DFT results

formula; symmetry; system; method; E_vac − E_F [eV]
CaCu4O8Sr3; Pmmm, no. 47; (010) facet, terminated by Cu4O4 over Sr3CaO4; DFT-r2SCAN; 5.87
L12-ordered CrPt3; -; (110) facet, terminated by CrPt over 2 Pt; DFT-r2SCAN; 4.37